{"compound": "amorphous SiO2 with 4.1 OH per 100 Å² of surface", "system": "reaction Ru(tmm)(CO)3 → Ru(tmm)(CO)2* + CO (Ru(tmm)(CO)3 = tricarbonyl(trimethylenemethane)ruthenium) at a full inhibitor layer of (3-aminopropyl)triethoxysilane (bound by APTES + H* → SiC7H18NO2* + C2H6O; 1.4 per nm²), less one molecule per cell,, surface cell area 1.45 nm², p = 10 Pa", "method": "transition-state theory on HSE06-D3(BJ)//r²SCAN+rVV10", "remark": "not checked against measurements; one patch of a glass that a learned potential made; the slab has a lower form; with estimated vibrations", "log10 of the site-normalised net rate (s⁻¹) at 150 °C, parallel reactions not considered": -14.4, "log10 of the site-normalised net rate (s⁻¹) at 250 °C, parallel reactions not considered": -12.0, "log10 of the site-normalised net rate (s⁻¹) at 350 °C, parallel reactions not considered": -10.3}
{"compound": "reaction MoO2I2(g) + 3/2 Si2H6(g) → Mo(s) + SiI2(g) + 2 SiO(g) + 9/2 H2(g)", "method": "rev-vdW-DF2", "remark": "this method missed its lab check, putting depositions too far uphill", "reaction energy without zero-point or thermal corrections [eV]": 2.94, "ΔG_rxn (200 °C, each gas at 1 bar) [eV]": -0.26, "ΔG_rxn (300 °C, each gas at 1 bar) [eV]": -0.87, "ΔG_rxn (400 °C, each gas at 1 bar) [eV]": -1.48}